{"formula": "Si(100)-(2×1), with one H on each dimer atom", "case": "reaction Si-H* + SiH2I2 → Si-SiH2I* + HI (ligand exchange on a hydrogen-ended surface), 1.18 nm² cell", "xc": "r²SCAN+rVV10", "transition-state interatomic distance of the H–I bond made in the reaction [angstrom]": 2.40, "d(Si–Si) at the TS (bond formed) [angstrom]": 2.69, "TS bond length of the Si–H bond that is cleaved [angstrom]": 1.73, "TS bond length of the Si–I bond that is cleaved [angstrom]": 3.42, "lower bound on the imaginary frequency of the transition state [cm⁻¹]": 218}
{"formula": "methyl-terminated amorphous SiO2 with residual OH (2.8 Si-CH3 and 1.4 OH per nm²), a model of SiOCH", "case": "reaction [C4H10O3P]* + Ru(chd)(CO)3 → [C4H10O3P]Ru(chd)(CO)2* + CO (Ru(chd)(CO)3 = tricarbonyl(1,3-cyclohexadiene)ruthenium) at a full inhibitor layer of butylphosphonic acid (bound by BuPO3H2 + OH* → PC4H10O3* + H2O; 0.7 per nm²), in-plane cell area 1.45 nm²", "xc": "ωB97M-V//r²SCAN+rVV10", "remark": "not checked against measurements; one patch of a glass that a learned potential made; the slab may have a lower form", "ΔE_rxn (separated reactants → adsorbed products) [eV]": 0.54, "reaction energy to the fully separated products, referenced to the separated reactants [eV]": 0.73}